crystal, space group, functional, bulk modulus K [GPa]
Ga3BP4, P-4m2, GFN1-xTB (tight binding), 84
Cs₂MgZnSTe₂, "Cm, monoclinic", PET-OMAD-S (machine-learned potential), 19
BaSr3Bi2O, Immm, MACE-MPA-0 (machine-learned potential), 37
Ta₈CoSi₃, "P422, tetragonal", HSE06 hybrid DFT, 235
CaPdGa₂Si, "I4mm, tetragonal", PET-OMat-S (machine-learned potential), 74
Al₄GaSb₄As, "Imm2, orthorhombic", GGA-PBEsol, 56
HfWCu, "P4/nmm, tetragonal", PET-MAD-S 1.6 (machine-learned potential), 161
ZrVN, "P3m1, trigonal", MACE-MPA-0 (machine-learned potential), 140
Ti8In, I4/mmm, GGA-PBEsol, 115
Tl₂SeI₄, "I4/mmm, tetragonal", optB88-vdW, 14
TiVSi₂C₄, "Pm, monoclinic", GGA-PBEsol, 202
ZrSnGe2O8, Imm2, PET-MAD-S 1.6 (machine-learned potential), 210
Ti₂PtLiIn₂, "P6̄m2, hexagonal", GGA-PBEsol, 115
HfZn3Ga3, R-3m, PET-MAD-S 1.6 (machine-learned potential), 84
In₃GaSb₂As₂, "P3m1, trigonal", GGA-PBEsol, 49
HfMoC, "P31m, trigonal", GGA-PBEsol, 244
CdInPTe, R3m, GGA-PBEsol, 51
Ta₂V₃Ni, "R3̄m, rhombohedral", GGA-PBEsol, 219
HfZr₄S₃Se₇, "P3m1, trigonal", PET-OMat-S+D3(BJ) (machine-learned potential), 41
Zr6PtSi2, P-62m, GGA-PBEsol, 136
Ca₃InO, "Pm3̄m, cubic", SevenNet-0 (machine-learned potential), 52
BaSrZnTeO₆, "F4̄3m, cubic", SevenNet-0 (machine-learned potential), 115
AgAlSn, "F4̄3m, cubic", DFT-LDA, 80
Ti2Mo3WC3, P3m1, PET-OMAD-S (machine-learned potential), 231
KGaGeS₄, "I4̄, tetragonal", GGA-PBEsol, 23
CuAgZnSiSTe₃, "P1, triclinic", PET-MAD-S 1.6 (machine-learned potential), 56
SrAsH, R3m, GGA-PBEsol, 37
PtAg₅, "P6̄m2, hexagonal", GGA-PBEsol, 141
Ti₃Co₆Ni₂Pt, "C2/m, monoclinic", MACE-MPA-0 (machine-learned potential), 213
Zr₃V₃C₅N, "P4/mmm, tetragonal", MACE-MPA-0 (machine-learned potential), 236
PtPdAgSb, "F4̄3m, cubic", GGA-PBEsol, 160
HfNiSi, I4/mmm, GGA-PBEsol, 179